Computed values

| Formula | Symmetry | Method | Remark | Result |
|---|---|---|---|---|
| AlGeTe3 | No. 162 | LDA | - | reciprocal of the direction-averaged inverse hole effective mass 0.274 mₑ |
| Bi2SO6 | No. 68 | r2SCAN | doubtful: two programs disagree under PBEsol | reciprocal of the direction-averaged inverse hole effective mass 1.665 mₑ |
| BaHOAt | C2/m | AM05 | - | reciprocal of the direction-averaged inverse hole effective mass 1.200 mₑ |
| CaZnAsI | R-3m | r²SCAN+D3(BJ) | - | reciprocal of the direction-averaged inverse hole effective mass 0.319 mₑ |
| KNaS | No. 194 | LMBJ | - | reciprocal of the direction-averaged inverse hole effective mass 1.504 mₑ |
| CsKBi2O5 | No. 1 | WC | doubtful | reciprocal of the direction-averaged inverse hole effective mass 1.229 mₑ |
| CdMg3Te4 | No. 25 | v2-sregTM | - | reciprocal of the direction-averaged inverse hole effective mass 0.413 mₑ |
| CaMg2N2O8 | No. 147 | r²SCAN+rVV10 | doubtful | reciprocal of the direction-averaged inverse hole effective mass 3.399 mₑ |
| Mg3HgO4 | No. 12 | PBEsol | - | reciprocal of the direction-averaged inverse hole effective mass 1.207 mₑ; modulus of rigidity (Hill average) 59.25 GPa; modulus of elasticity (Hill average) 156.2 GPa; Voigt-Reuss-Hill Poisson ratio ν_VRH 0.319; polycrystalline P-wave velocity 5.834 km/s |
| HgZrF6 | No. 148 | r2SCAN | doubtful: it relaxed to a cell whose proportions differ from the given one's by over 8% | reciprocal of the direction-averaged inverse hole effective mass 1.734 mₑ; modulus of rigidity (Hill average) 9.05 GPa; modulus of elasticity (Hill average) 20.82 GPa; single-crystal elastic constant C11 17.95 GPa; single-crystal elastic constant C12 -2.10 GPa |
| Mg2VO4 | C2/m | HSE06 | doubtful | reciprocal of the direction-averaged inverse hole effective mass 2.555 mₑ |
| Ba2CaMg6Sb6 | P-31m | MS0 | - | reciprocal of the direction-averaged inverse hole effective mass 0.259 mₑ |
| RaSrSTe | No. 160 | r2SCAN | - | reciprocal of the direction-averaged inverse hole effective mass 0.533 mₑ |
| AgNaCdSiS4 | No. 82 | AK13 | - | reciprocal of the direction-averaged inverse hole effective mass 1.978 mₑ |
| CsKLa2O4 | P-6m2 | MS-PBEl | doubtful | reciprocal of the direction-averaged inverse hole effective mass 1.896 mₑ |
| K2PtP2 | No. 63 | r2SCAN | doubtful | reciprocal of the direction-averaged inverse hole effective mass 0.476 mₑ |